First-principles data

compound & symmetry & system & method & result \\
\hline
Y2TaNbO8 & P-4m2, No. 115 & 1:1 superlattice & GGA-PBEsol & harmonic mean of the directional hole effective masses 2.721 m0 \\
TiNbTa2Si8 & C222, No. 21 & 1:1 superlattice & GGA-PBE & ρ_calc 6.901 g cm⁻³; mean nearest-neighbor separation 2.552 Å; a 4.807 Å; unit-cell parameter b 8.390 Å; unit-cell edge length c 8.680 Å; average distance d_avg from Ti to the 14 nearest atoms 2.860 Å \\
In4P2SbAs & Pmm2, No. 25 & 2:2 superlattice & GGA-PBEsol & ρ_calc 5.274 g cm⁻³; mean nearest-neighbor separation 2.607 Å; a 4.303 Å; unit-cell parameter b 17.24 Å; unit-cell edge length c 6.094 Å; average distance d_avg from As to the 4 nearest atoms 2.632 Å \\
TaNbCN & Pmm2, No. 25 & 1:1 superlattice & GGA-PBE & E_f -0.7 eV/atom \\